{"compound": "WCo3", "space_group": "I4/mmm, No. 139", "method": "r2SCAN meta-GGA", "W magnetic moment [Bohr magnetons]": -0.18}
{"compound": "Mg3Rh5P2", "space_group": "P4/mbm, No. 127", "method": "r2SCAN meta-GGA", "absorption cross section per unit volume of a small sphere in water from 400 to 700 nm [μm²/μm³]": 21, "absorption cross section per unit volume of a small sphere in water from 700 to 1350 nm [μm²/μm³]": 5.2}
{"compound": "PdTiTe4", "space_group": "P2/m", "method": "r2SCAN+rVV10", "incompressibility K [GPa]": 33.6}
{"compound": "Ca4In3Ge4", "space_group": "C2/m, No. 12", "method": "r2SCAN meta-GGA", "formation energy [eV/atom]": -0.6}
{"compound": "Cu2MnTiS4", "space_group": "I-42m", "method": "r2SCAN shifted to the HSE06 gap", "ordinary index no at 589 nm (E ⊥ c)": 3.64, "refractive index nc at 589 nm": 4.00}
{"compound": "LaPdPtSi", "space_group": "P4/nmm, No. 129", "method": "r2SCAN meta-GGA", "real part of the relative permittivity at 633 nm": 4.6, "absorptive part ε2 of the complex permittivity for 633 nm light": 14}
{"compound": "Sc6Fe2Pt", "space_group": "Immm", "method": "r2SCAN meta-GGA", "calculated VBM–CBM gap [eV]": 0.0}
{"compound": "Ba2Pt2Al", "space_group": "R-3m, No. 166", "method": "r2SCAN+rVV10", "electric field gradient Vzz at Ba [×10²¹ V/m²]": -4.67, "(Vxx − Vyy)/Vzz at the Ba site": 0.00, "magnitude of e²qQ/h at the Ba site [MHz]": 26.6, "highest Ba NQR frequency [MHz]": 13.3, "electric field gradient Vzz at Al [×10²¹ V/m²]": 2.76, "(Vxx − Vyy)/Vzz at the Al site": 0.00}
{"compound": "Ba6PtAu2Zn", "space_group": "R3, No. 146", "method": "r2SCAN meta-GGA", "bulk modulus K [GPa]": 19}
{"compound": "C12H10N2O", "space_group": "Pc", "method": "r2SCAN+rVV10", "2p-projected electron count per C site in the occupied bands": 2.8, "mean energy of the filled carbon 2p states measured from the valence band edge [eV]": -5.04, "1s-projected electron count per H site in the occupied bands": 0.7, "mean energy of the filled hydrogen 1s states measured from the valence band edge [eV]": -6.15, "2p-projected electron count per O site in the occupied bands": 4.7, "mean energy of the filled oxygen 2p states measured from the valence band edge [eV]": -3.22}
{"compound": "Ca2Au6Si3", "space_group": "P-62m, No. 189", "method": "r2SCAN meta-GGA", "resistivity × MFP, worst axis [×10⁻¹⁶ Ω m²]": 25.0}
{"compound": "NaHgBr3", "space_group": "P-1, No. 2", "method": "r2SCAN+rVV10", "average QTAIM atomic volume of Na [Å^3]": 9.8, "average QTAIM atomic volume of Hg [Å^3]": 22.9, "average QTAIM atomic volume of Br [Å^3]": 38.7}
{"compound": "Zr5TiCo6", "space_group": "C2/m, No. 12", "method": "r2SCAN meta-GGA", "maximum sphere-projected spin moment [Bohr magnetons]": 1.23}
{"compound": "C18H14Br4N2O6", "space_group": "P-1, No. 2", "method": "r2SCAN+rVV10", "average QTAIM atomic volume of C [Å^3]": 9.6, "average QTAIM atomic volume of H [Å^3]": 3.8, "average QTAIM atomic volume of O [Å^3]": 17.5, "average QTAIM atomic volume of N [Å^3]": 13.6, "average QTAIM atomic volume of Br [Å^3]": 32.4}
{"compound": "Li2Mn3AlO8", "space_group": "C2/m", "method": "r2SCAN+U", "total magnetic moment per atom [Bohr magnetons per atom]": 0.0}
{"compound": "CoW(PO4)2", "space_group": "P21/m", "method": "r2SCAN+U", "electron effective mass [m_e]": 2.80}